DFT results

CdMg5S5Se [P3m1] / r2SCAN meta-GGA / bulk elastic modulus 59 GPa
monoclinic Au2LaPt [C2/c], at 1.5 GPa / GGA-PBEsol / density of states within about 0.2 eV of the Fermi energy 0.440 states/eV per atom